Task: estimate the r2SCAN+rVV10 result for a self-standing CeO₂(110) film of 8 cationic layers derived from the bulk Fm-3m fluorite structure (double-sided H₂O adsorption, 4 per side per 42 Å² cell) (remark: not checked against measurements).
Answer: energy relative to the bulk cubic (fluorite, Fm-3m) phase and free H2O at 0 K -76.8 meV per cation